mBJ gives Nb2SbO7F [Cmmm] (-3% biaxial strain in the (001) plane) a conduction-band effective mass of 0.86 m₀. LAK predicts that orthorhombic ordered Mg0.25Cd0.25Zn0.5Te [Amm2, orthorhombic] has a conduction-band effective mass of 0.13 m₀. HSE06 gives tetragonal Os-In compound OsIn3 [P42/mnm, tetragonal] a conduction-band effective mass of 0.53 m₀. MS0 predicts that tetragonal CClAs [I4mm, tetragonal] (at 1.5 GPa) has a conduction-band effective mass of 0.91 m₀. HSE06+D3(BJ) predicts that triclinic C6H8N3S5Re [P-1, triclinic] has a conduction-band effective mass of 2.94 m₀. HSE06+D3(BJ) gives benzene I (C6H6) a conduction-band effective mass of 1.63 m₀. mTASK gives wolframite-type MgWO4 [P2/c] a conduction-band effective mass of 2.70 m₀. HSE06+D3 gives cubic Kr [Fm-3m, cubic] a conduction-band effective mass of 0.52 m₀. Measurements on Kr (solid, Fm-3m) find an electron mass of 0.5 m_e (from Wannier series of methyl iodide impurity, impurity absorption spectra). HSE06 predicts that Li2Ta2SeO3 [P3m1] has a conduction-band effective mass of 0.69 m₀. MN15-L predicts that cubic SiCl4 [I-43m, cubic] (at 0.5 GPa) has a conduction-band effective mass of 0.58 m₀. OFR2 gives tetragonal GeTiO3 [P4mm, tetragonal] (remark: doubtful) a conduction-band effective mass of 1.23 m₀. PBEsol gives Al2CS [P-4m2] a conduction-band effective mass of 0.26 m₀. r2SCAN gives orthorhombic magnesium lead zinc telluride MgPb4Zn2Te7 [Imm2, orthorhombic] a conduction-band effective mass of 1.11 m₀. r2SCAN gives orthorhombic potassium thallium gold iodide KTlAu2I4 [I222, orthorhombic] (-1.2% biaxial strain in the (010) plane) (remark: doubtful) a conduction-band effective mass of 1.00 m₀. LDA gives orthorhombic yttrium gallium nitride Y5Ga3N8 [C222, orthorhombic] (on the lattice of Sc5Ga3N8) a conduction-band effective mass of 0.30 m₀. HSE06 gives tetragonal silver gallium aluminum selenide AgGa4AlSe8 [P-42m, tetragonal] (on the lattice of AgIn4AlSe8) a conduction-band effective mass of 0.18 m₀. r2SCAN+D3(BJ) gives monoclinic C2Br6Zn [P21/c, monoclinic] (at 2 GPa) a conduction-band effective mass of 0.93 m₀. r2SCAN gives monoclinic yttrium aluminum indium nitride Y3Al3In2N8 [P2/m, monoclinic] (on the lattice of Y3Sc3In2N8) a conduction-band effective mass of 0.21 m₀. HSE06 gives rhombohedral Rb3SbF6 [R3, rhombohedral] (-1% biaxial strain in the (0001) plane) a conduction-band effective mass of 1.68 m₀. rev-vdW-DF2 gives monoclinic ZrTeSe4 [C2/m, monoclinic] a conduction-band effective mass of 0.12 m₀. PBEsol predicts that trigonal ordered Mg0.25Cd0.75Se0.5Te0.5 [P3m1, trigonal] has a conduction-band effective mass of 0.08 m₀. TASK predicts that monoclinic C5H5NO3S [P21/c, monoclinic] (at 4 GPa) has a conduction-band effective mass of 1.82 m₀. MS1 predicts that Ni2BrCl3 [P1] (P1 order with 36% unlike pairs) has a conduction-band effective mass of 1.44 m₀. WC predicts that SrMg3SnN4 [Cm] has a conduction-band effective mass of 0.15 m₀. LDA gives monoclinic ordered GeSe0.75Te0.25 [Pm, monoclinic] (remark: doubtful) a conduction-band effective mass of 0.27 m₀. r2SCAN predicts that trigonal ordered Mg0.5Cd0.5S0.25Se0.75 [P3m1, trigonal] has a conduction-band effective mass of 0.18 m₀. rev-vdW-DF2 gives orthorhombic Au2GeSe3 [Cmc21, orthorhombic] (+1.5% biaxial strain in the (100) plane, other dimensions held) a conduction-band effective mass of 0.34 m₀. rev-vdW-DF2 gives tetragonal CSe2 [P42/mnm, tetragonal] (at 3 GPa) a conduction-band effective mass of 0.58 m₀. PBEsol gives pseudobrookite-type Al2TiO5 (-2.4% biaxial strain in the (001) plane) a conduction-band effective mass of 2.18 m₀. r2SCAN+D3(BJ) predicts that BiAs5Se6Te3 [P3m1] has a conduction-band effective mass of 0.10 m₀. r2SCAN gives monoclinic lithium chromium bromide Li2CrBr4 [C2/m, monoclinic] (+0.8% biaxial strain in the (010) plane) a conduction-band effective mass of 1.67 m₀. HSE03 gives BSe [R-3m] (at 4 GPa) a conduction-band effective mass of 0.32 m₀.